Simulation summary

* bare (001) surface of monoclinic HfO2, surface Hf atom (bonded to 6 O; 0.8 Å below the adsorbate-free surface's top heavy atom) beside reacted HF (split into F (on Hf) and H (on O)), adsorption density 0.95 nm⁻²: HSE06 ΔSCF on r2SCAN+rVV10 geometries (remark: its lab check passed, but had no case like this; the surface is metastable, as it has a lower form; other products may be lower; less sure for a transition metal in a compound) Hf 4f7/2 CLS relative to the substrate component 0.09 eV